isolated slab with 4 metal-atom layers built from bulk non-polar Pbcn Hf<sub>0.5</sub>Zr<sub>0.5</sub>O<sub>2</sub> in the (110) orientation, indexing cell: 5.0 × 5.7 × 5.2 Å, cation order: alternating Hf/Zr planes, H<sub>2</sub>O coverage: 3 per 39 Å² cell on each face by one-shot HSE06 on r2SCAN+rVV10 orbitals and geometries (remark: the same calculation in r2SCAN+rVV10 missed its lab check; it may have no barrier to the lower form; only metastable) → surface energy (mean of both faces, relative to the crystal and free H2O at 0 K) -0.21 J/m², energy of adsorption on the initially bare film, per H<sub>2</sub>O (negative when energetically favoured) -1.330 eV
CH3 adsorbed on Al/Ni-terminated NiAl(110) precovered with 1.2 iPr-dad per nm², 1.64 nm² cell, iPr-dad: 1,4-diisopropyl-1,4-diazabutadiene by optB88-vdW//rev-vdW-DF2 (remark: the same calculation in rev-vdW-DF2 missed its lab check on clean surfaces; the clean surface's cell may differ in width) → ΔE<sub>ads</sub> relative to the clean surface (positive = weaker adsorption) -0.03 eV
unpassivated a-InGaZnO<sub>4</sub> surface, reaction WF6 → WF5* + F* (dissociative adsorption), 1.16 nm² supercell by r2SCAN+rVV10 (remark: not checked against measurements; one patch of a glass that a learned potential made; other bonds change too) → energy change on forming the product from the separated reactants -2.59 eV
NH<sub>3</sub>-mediated Ta–O bond hydrolysis in TaO(OH)<sub>2</sub>–OTaO(OH)<sub>2</sub> (Ta<sub>2</sub>O<sub>5</sub> cluster model) in water, reactants plus 3 explicit H2O, etchant conc. 1 M, hydrolysis route by ωB97M-V/C-PCM//B3LYP-D4 (remark: this method missed its lab check; includes the metal's uptake of water; the metal may hold too few waters; forms with a further bridge, which can be much lower, were left out) → Gibbs free energy of the reactant complex relative to the separated reactants at 25 °C -171.6 kJ mol⁻¹, Gibbs free energy of the product complex relative to the separated reactants at 25 °C -90.9 kJ mol⁻¹
pristine (-111) facet of m-HfO<sub>2</sub>, Al atom (bonded to 3 Cl, and to O of the surface) of intact adsorbed AlCl3, areal coverage of 0.76 per square nanometer by r2SCAN+rVV10 → min. Al-Cl bond distance 2.09 Å, d<sub>max</sub>(Al–Cl) 2.21 Å, Al–O bond length to the surface 1.74 Å, height along the surface normal, measured from the adsorbate-free slab's topmost heavy atom 1.6 Å
the reaction Ru(cymene)* + O* → Ru(cyclo[C(CH(CH2)(CH3))CHCHC(CH3)CHCH])* + OH* on Ru(10-15), cymene: p-cymene by harmonic transition-state theory on optB88-vdW//rev-vdW-DF2 (remark: the same calculation in rev-vdW-DF2 missed its lab check on barriers; an adsorbate's ring lies on the surface, and has nearly left its metal) → log10(k<sub>f</sub>/s⁻¹) at 200 °C, per site at unit coverages -2.9, log10(k<sub>f</sub>/s⁻¹) at 300 °C, per site at unit coverages -0.1, log10(k<sub>f</sub>/s⁻¹) at 400 °C, per site at unit coverages 1.8
bare NiO(100), reaction Ni* + ZrCl4(g) → [1 Zr in Ni's place, with 2 Cl adsorbed]* + NiCl2(g) at a top Ni atom (originally bonded to 5 O), 1.38 nm² cell by RPBE//r2SCAN+rVV10 (remark: not checked against measurements) → calculated reaction energy of the conversion reaction -0.84 eV
aqueous species Ge(H<sub>2</sub>PO<sub>4</sub>)(H<sub>2</sub>O)<sub>3</sub>⁺, seesaw, singlet, ligand bound by 1 phosphoryl O, protonated at phosphoryl O ×2; ligand, in any protonation state: phosphate by ωB97M-V/SMD//B3LYP-D4 with no outer waters → IAO charge on Ge 1.01 e, total IAO charge on coordinated H<sub>2</sub>PO<sub>4</sub> -0.57 e, ⟨q<sub>IAO</sub>⟩ of the H₂O ligands 0.19 e, partial charge on the most positive H atom from intrinsic atomic orbital analysis 0.448 e
amorphous In-Ga oxide (In:Ga = 1:2), Ga atom (bonded to 4 O; 3.97 Å from the defect) at an O vacancy holding one H (charge +1; as H on metal; the missing O was bonded to 1 In and 2 Ga; nearest metals Ga at 1.7 Å, In at 2.2 Å, Ga at 2.4 Å, In at 3.2 Å and Ga at 3.6 Å) by LAK on r2SCAN geometries (remark: such values missed their lab check; a learned potential made the glass) → ⁷¹Ga quadrupolar coupling constant C_Q -18.3 MHz
Si0.5Ge0.5(100)-(2×1), with one F on each dimer atom, etch step (*Ge)(*Si)(*SiF)GeF + H(g) → (*Si)(*SiF)GeHF + *Ge• (H• breaking the Ge-Ge back bond), at a site with one Ge that starts bonded to F at 1.75, Si at 2.40, Si at 2.47 and Ge at 2.43 Å, whose 2.43 Å bond breaks, 1.22 nm² cell by rev-vdW-DF2//r2SCAN+rVV10 (remark: not checked against measurements; one random arrangement of the alloy) → energy of reaction (infinitely separated reactants to product) -1.22 eV, reaction energy ΔE at the best site identified (product minus isolated reactants) -1.36 eV
unpassivated surface of amorphous Al<sub>2</sub>O<sub>3</sub>, etch step Cl2(g) → Cl (on 1 Al) + Cl (on 1 O), with the surface's Al-O formed (Cl2 breaking its Cl-Cl bond), 1.11 nm² surface cell by rev-vdW-DF2//r2SCAN+rVV10 (remark: not checked against measurements; one patch of a glass that a learned potential made) → E<sub>a</sub> (from the adsorbed state) 0.66 eV, relative TS energy (separated reactants = 0) 0.00 eV, backward barrier 0.18 eV
amorphous gallium-zinc oxide (1:5 Ga:Zn), Ga atom (neighbours O at 1.83, 1.83, 1.89 and 1.90 Å; nearest metal Ga at 3.15 Å; 4.43 Å from the defect) at an O vacancy holding one H (charge 0; as H on metal; the missing O was bonded to 2 Ga and 1 Zn; nearest metals Ga at 1.8 Å, Ga at 1.8 Å, Zn at 1.9 Å, Zn at 3.3 Å and Zn at 3.4 Å) by HSE06 on r2SCAN geometries (remark: not checked against measurements; a learned potential made the glass; it may ionize in a larger cell; this method's Ga and In couplings were 30 to 70% too small in two measured radicals; the isotropic part lacks core polarization; this form is never the stable one in HSE06) → isotropic hyperfine coupling a<sub>iso</sub> of gallium-69 42.8 MHz, ⁶⁹Ga principal hyperfine coupling (smallest in magnitude) 41.3 MHz, gallium-69 principal hyperfine parameter A of intermediate magnitude 41.7 MHz, ⁶⁹Ga hyperfine principal value (largest in magnitude) 45.4 MHz